DFT results

Within DFT-HSE06, GaSnF4 [C2/m] is found to have a calculated energy band gap of 4.48 eV.
Rh2ZnGa2 [P4/mbm] was studied in DFT-r2SCAN, where its Vzz at the Rh nucleus equals -2.83 ×10²¹ V/m², its Rh-site field-gradient asymmetry parameter equals 0.40, its Vzz at the Zn nucleus equals 9.41 ×10²¹ V/m², its Zn-site field-gradient asymmetry parameter equals 0.00, its magnitude of CQ(Zn) equals 27.8 MHz and its highest zero-field quadrupole resonance frequency of the Zn nuclei equals 8.33 MHz.
NaMgAuTe₂ [P2/c, #13] was studied in r²SCAN+rVV10, where its number of 5d electrons per gold atom in filled states equals 9.8, its barycentre of the filled part of the Au 5d band referenced to the valence band edge Ev equals -3.81 eV, its number of 5s electrons per tellurium atom in filled states equals 1.9, its barycentre of the filled part of the Te 5s band referenced to the valence band edge Ev equals -10.86 eV, its number of 5p electrons per tellurium atom in filled states equals 5.0 and its barycentre of the filled part of the Te 5p band referenced to the valence band edge Ev equals -2.12 eV.
Within DFT-r2SCAN, La₂Pt₃Ge₄Si [P-4m2, #115] is found to have an average volume of lanthanum atoms by Bader partitioning of 21.2 Å³, an average volume of platinum atoms by Bader partitioning of 23.3 Å³, an average volume of germanium atoms by Bader partitioning of 16.2 Å³ and an average volume of silicon atoms by Bader partitioning of 18.2 Å³.